Simulation summary

Task: estimate the DFT (LDA) result for Sc5InY2N8 [Pm, No. 6] (remark: doubtful: it includes the strain energy of another functional's geometry).
Answer: enthalpy of mixing ΔH_mix from the P21/m end members Sc3YN4 and In3YN4 17.35 meV per atom